DFT results

Crystal  Space group  System  Theory  Shortest Sn–Al bond length, q = 0 [Å]  Magnitude of the Sn displacement from its lattice site for defect charge 0 [Å]
GaAlSb2  P-4m2, #115  Sn_Sb center, an ordered alloy  DD-RSH-CAM  2.62  0.06